* gallium nitride, F-F pair (F<sub>N</sub>–F<sub>N</sub>), charge state +2, C1 symmetry: PBEsol at r2SCAN's lattice average distance to 2 neighbouring Ga atoms from the defect F whose closest Ga is nearer 2.051 Å, average F–Ga bond length (2 bonds) for the defect F atom farther from its nearest Ga 2.093 Å
* Al substituting for Si at the coincidence interface of tetragonal WSi2(110) with Ti-terminated TiN(111), most stable site, one solute atom per 0.71 nm², matched at 4:9 surface cells, rotated by 0.2°, TiN strained by 1.2% and 0.4%: r2SCAN (remark: an idealized interface, with no sites tried inside the TiN) shortest Al-Si distance from the solute 2.58 Å, shortest Al-W distance from the solute 2.64 Å, shortest Al-Ti distance from the solute 2.75 Å, shortest Al-N distance from the solute 3.51 Å, Bader charge on the Al solute atom 1.58 e, local magnetic moment of the Al solute from Hirshfeld analysis 0.00 μ_B
* fluorinated ZrO<sub>2</sub>(001) (monoclinic), 7.5 bridging F nm⁻², after adsorption of 1.9 HF nm⁻², lateral cell area of 1.07 nm²: HSE06//r2SCAN+rVV10 E<sub>HOMO</sub> of the slab's top half (vs. vacuum level) -9.31 eV, lowest unoccupied eigenvalue of the upper half of the slab, aligned to the vacuum level -3.69 eV
* zinc (space group No. 194), I3 (T2) fault on the (0001) plane: LDA on r2SCAN geometries (remark: not checked against measurements) planar fault energy 113 mJ/m²
* gaseous Ti(iPr)Cl3⁻, doublet, anion of: trichloro(isopropyl)titanium: ωB97X-D3(BJ) lowest spin population on an individual chlorine atom from Hirshfeld analysis 0.02, max. Hirshfeld spin on any one Cl atom 0.03
* amorphous In-Ga-Zn-O (In:Ga:Zn = 1:1:2), O atom (bonded to 1 In, 1 Ga and 1 Zn; 2.85 Å from the defect) at an O vacancy holding one H (charge +1; as H on metal; the missing O was bonded to 1 In, 1 Ga and 1 Zn; nearest metals Ga at 1.6 Å, In at 2.1 Å, Zn at 2.4 Å, Zn at 3.2 Å and Zn at 3.3 Å): r2SCAN (remark: not checked against measurements; a learned potential made the glass; without the cell's charged background, about 0.2 eV higher per unit of positive charge; with the core hole its sign may differ) initial-state chemical shift of the O 1s binding energy from its mean in the defect-free film 0.09 eV, initial-state chemical shift of the O 1s XPS binding energy from the same atom's defect-free value 0.36 eV
* self-trapped-hole peroxide center with net charge +2 in amorphous In-Ga mixed oxide ([In]:[Ga] = 1:2), on atoms within a few Å of an O site at the VBM, initially bonded to Ga (1.80 Å), In (2.13 Å) and In (2.20 Å): HSE06 (remark: a learned potential made the glass; not checked against measurements, and a related check on crystals missed; a single hole may be bound too weakly; one site in one model) effective correlation energy U_eff -0.70 eV
* clean (0001) surface of ruthenium, reaction EtSH → SEt* + H* (by S-H scission; EtSH = ethanethiol), lateral cell area: 1.01 nm²: r2SCAN+rVV10 (remark: this method missed its lab check on barriers) energy barrier with respect to the adsorbed state 0.18 eV, ΔE‡ relative to the separated reactants -1.76 eV
* a-InGaZnO<sub>4</sub> at a low density of 5.53 g/cm³, O vacancy holding two H (charge +1; as two H on metals; the missing O was bonded to 1 Ga and 2 Zn; nearest metals Zn at 1.8 Å, Ga at 2.2 Å, Zn at 2.5 Å, Zn at 3.3 Å and Ga at 3.7 Å): LAK on r2SCAN geometries (remark: not checked against measurements; a learned potential made the glass; the structure isn't a minimum in HSE06; this form is never the stable one in HSE06) In, Ga and H hyperfine-induced ESR width (SD of the full spectrum about its centre) 9.9 mT, standard deviation σ of the entire In, Ga and H hyperfine pattern in ESR after removing the nucleus with the largest contribution 6.4 mT, fractional spin participation ratio in a supercell of approximately 170 atoms 0.076
* tetragonal (P42/nmc) HfO2 with Ti on 6.25% of the cation sites, clamped to the polar phase's (111) plane at +3% biaxial strain, in its own lowest orientation, one quasi-random Hf30Ti2O64 cell: HSE06 on r2SCAN+rVV10 geometries (remark: not checked against measurements; the tetragonal cell is distorted, and is tetragonal only on average) highest occupied energy level vs. that of the ferroelectric Pca2_1 film, aligned on the anions -0.04 eV, anion-aligned conduction band edge, with the polar Pca21 film's conduction band edge as zero 0.20 eV
* amorphous In-Ga-Zn-O (In:Ga:Zn = 2:1:1), O atom (neighbours In at 2.03 Å (which has 6 O), In at 2.06 Å (5 O), In at 2.16 Å (6 O)), quenched, defect-free, sample ID 4: r2SCAN (remark: not checked against measurements; a learned potential made the glass) initial-state chemical shift of the O 1s binding energy from its mean in the defect-free film -0.43 eV
* the gas-phase reaction BMe2(NC4H8) → BMe2 + NC4H8, NC4H8: pyrrolidino: a collision-limit estimate on CCSD(T)//PBE0-D3(BJ) (remark: not checked against measurements) upper-bound log10 k(p→∞) at 200 °C, with k in s⁻¹ -37.2, upper-bound log10 k(p→∞) at 300 °C, with k in s⁻¹ -27.1, upper-bound log10 k(p→∞) at 400 °C, with k in s⁻¹ -20.0
* W (space group Im-3m), under a constant hydrostatic tension of 2 GPa, in shear on (112) along [-1-11], other stresses relaxed, stress and strain counted from the hydrostatic state: r2SCAN shear stress based on instantaneous area at a shear strain γ of 1.4% 2.38 GPa, shear stress based on instantaneous area at a shear strain γ of 3.5% 5.74 GPa, shear stress based on instantaneous area at a shear strain γ of 7% 10.8 GPa, shear stress based on instantaneous area at a shear strain γ of 10.5% 14.9 GPa, shear stress based on instantaneous area at a shear strain γ of 14% 17.7 GPa, shear stress based on instantaneous area at a shear strain γ of 17.5% 18.6 GPa
* the gas-phase reaction ZnCl(OEt) → ZnCl + OEt: a collision-limit estimate on r2SCAN-D4//PBE0-D3(BJ) (remark: not checked against measurements) upper-bound log10 k(p→∞) at 200 °C, with k in s⁻¹ -17.3, upper-bound log10 k(p→∞) at 300 °C, with k in s⁻¹ -11.0, upper-bound log10 k(p→∞) at 400 °C, with k in s⁻¹ -6.6
* the gas-phase dissociation WCp2H2 → WCp2H + H: r2SCAN-D4//ωB97X-D3(BJ) (remark: not checked against measurements) bond dissociation energy at 0 K 3.06 eV
* reaction Si(OH)<sub>3</sub>-OAl(OH)<sub>2</sub>(H<sub>2</sub>O) + H<sub>3</sub>PO<sub>4</sub> (aqueous Si–O cleavage, Al silicate cluster model), 3 extra explicit H2O, [etchant] = 1 M, associative pathway: ωB97M-V/SMD//B3LYP-D4 (remark: this method missed its lab check; includes the metal's uptake of water; the metal may hold too few waters; forms with a further bridge, which can be much lower, were left out) reactant complex (RC) electronic energy relative to infinitely separated reactants -97.7 kJ mol⁻¹, ΔE<sub>elec</sub> of TS1 (Si–O formation, 2 H transfers) vs. separated reactants -30.8 kJ mol⁻¹, ΔE<sub>elec</sub> of the first intermediate (adduct) vs. separated reactants -58.5 kJ mol⁻¹, electronic energy of the second transition state (hydrogen transfer) with respect to the isolated reactants -37.6 kJ mol⁻¹, electronic energy of the adduct intermediate IM2 with respect to the separated reactants -47.0 kJ mol⁻¹, electronic energy of the third transition state relative to the separated reactants (Si-O breaks and 2 H transfers) -21.9 kJ/mol
* reactant complex of the gas-phase oxidative addition Ir(acac)(CO) + NH3 → IrH(acac)(NH2)(CO), singlet; acac: acetylacetonate: ωB97M-V//ωB97X-D3(BJ) (remark: not checked against measurements) ΔH(298 K) relative to separated reactants -195.6 kJ mol⁻¹
* HCO adsorbed on Mo(110) precovered with 10.7 O per nm², 1.12 nm² cell: optB88-vdW//rev-vdW-DF2 (remark: the same calculation in rev-vdW-DF2 missed its lab check on clean surfaces; the layer has a lower arrangement that the search missed) formation energy referenced to gas-phase CH<sub>4</sub>, H<sub>2</sub>O and H<sub>2</sub> 0.67 eV, change in adsorbate binding energy from the clean surface (positive = weakened, negative = strengthened) 0.51 eV
* short-circuited TiN(111)/AlN(0001)/TiN(111) capacitor with a wurtzite film and Ti-terminated electrodes, single-domain slab with 10 cation planes, TiN in the NaCl structure strained to fit it, atomically abrupt interfaces: RPBE on r2SCAN+rVV10 geometries (remark: the same calculation in r2SCAN+rVV10 missed its lab check; sensitive to spin; includes any change in the interface's bonding) ΔΦ<sub>B</sub> for electrons (P away from electrode − P toward electrode) -0.37 eV
* a-Al<sub>2</sub>O<sub>3</sub> slab with 7.2 surface OH per nm², reaction C6H6O3P* + H* → PhPO3H2 at a full inhibitor layer of phenylphosphonic acid (bound by PhPO3H2 + OH* → PC6H6O3* + H2O; 3.6 per nm²), lateral cell area: 1.11 nm²: optB88-vdW//r2SCAN+rVV10 (remark: r2SCAN+rVV10 missed its lab check on layers' densities and losses; one patch of a glass that a learned potential made; other bonds change too; the slab has a lower form) E<sub>rxn</sub>, adsorbed final state 1.50 eV, reaction energy with products at infinite separation 4.19 eV, desorption energy of the gaseous by-product 2.69 eV
* wurtzite AlN with Mg on 8.33% of the cation sites and Ge on 8.33% of the cation sites, stress-free, one quasi-random Al40Mg4Ge4N48 cell: r2SCAN+rVV10 mean Bader net atomic charge on aluminum 2.50 e, mean Bader net atomic charge on magnesium 1.69 e, mean Bader net atomic charge on germanium 2.07 e, mean Bader net atomic charge on nitrogen -2.40 e
* Si-Si scission by HF(aq) (Si model cluster: Si(SiH<sub>3</sub>)F<sub>2</sub>-SiH<sub>3</sub>), 4 extra explicit H2O, [etchant] = 1 M, associative pathway: r2SCAN-D4/SMD//B3LYP-D4 (remark: this method missed its lab check) free energy of activation ΔG<sub>act</sub> (25 °C, max. rise from reactants or any prior minimum) 60.0 kJ mol⁻¹, log10(k<sub>Eyring</sub>/s⁻¹) per bond at 25 °C with 1 mol/L etchant 2.3
* β-Si3N4(0001) with 6.0 NH2 and 6.0 NH per nm², etch step (*N)2GeF2 + HF(g) → (*N)GeF3···*NH (HF adding across the Ge-N back bond; once the site has reacted with 1 HF; Ge in place of the reacting Si atom; the site also has a dative bond to *NH2), 1.50 nm² cell: r2SCAN+rVV10 length of the Ge–F bond formed in the reaction, in the product geometry 1.88 Å, length of the N–H bond formed in the reaction, in the product geometry 1.03 Å
* TaCl<sub>5</sub> on mono-Cl-terminated Ge(100)-(2×1), both dimer atoms carrying one Cl each, molecular adsorption, coverage 0.78 nm⁻²: r2SCAN+rVV10 (remark: not checked against measurements) E<sub>ad</sub> (negative values indicate attraction to the surface) -0.41 eV
* an N dangling bond (backed by two Si) near the interface of Si3N4 on Si(001), 0.1 Å into the Si from interface 2: r2SCAN (remark: one site in one model; shallow levels aren't counted) q for all E<sub>F</sub> within the Si band gap -1 e
* reaction tmm* → CH2C(CH)CH2* + H* on Si-terminated tetragonal WSi2(112), tmm: trimethylenemethane: RPBE//rev-vdW-DF2 (remark: not checked against measurements) reaction energy with each species adsorbed separately 0.32 eV
* Pt<sub>2</sub>Ga (space group No. 51), r2SCAN-optimized geometry with lattice parameters b < c < a: r2SCAN Fermi velocity averaged over the Fermi surface 4.03 ×10⁵ m/s
* *Ti(NH)Br → *Ti(NH) + *Br on the N/Ti-terminated TiN(100) facet: optB88-vdW//rev-vdW-DF2 (remark: the same calculation in rev-vdW-DF2 missed its lab check; the top lies below the separated reactants or products) activation energy from the adsorbed reactant 1.28 eV
* HfZrO4 (space group P21), W on Zr's site, an ordered alloy: DD-RSH-CAM (remark: a further charge may be stable) most positive stable charge state 2 e
* Hf(NEt2)4 adsorbed on Si(100)-(2×1), with one Cl on each dimer atom, molecular adsorption, coverage 0.42 nm⁻²: rev-vdW-DF2//r2SCAN+rVV10 (remark: not checked against measurements; the gap nearly closes, so it's sensitive to the cell and method) E<sub>ad</sub> (negative values indicate attraction to the surface) -0.65 eV
* the aqueous cleavage of the Si-N bond of Si(NH2)F2-NH2 (a cluster model of silicon nitride) by F⁻, 3 further explicit waters, etchant at 1 mol/L, an alternative to the lowest path found, associative path: LC-ωPBE-D3(BJ)/SMD//B3LYP-D4 (remark: this method missed its lab check; ωB97M-V's Si-N barriers are far below those from measured etch rates) free energy of activation ΔG<sub>act</sub> (25 °C, max. rise from reactants or any prior minimum) 50.6 kJ mol⁻¹
* Ni substituting for Al at the Σ5 (210)[001] symmetric tilt grain boundary in L12 Al3Sc, substituting for Al 1.9 Å from the boundary plane, one solute atom per 1.12 nm²: r2SCAN (remark: not checked against measurements) E<sub>seg</sub> vs. substitutional solute in bulk Al<sub>3</sub>Sc (E<sub>seg</sub> < 0: segregation favored) -0.64 eV